Calculated properties

Mn2CsP2(101) slab [I4/mmm], 7.4 Å film by LDA (remark: doubtful: it includes the strain energy of another functional's geometry) -> specific surface energy 1.01 J/m2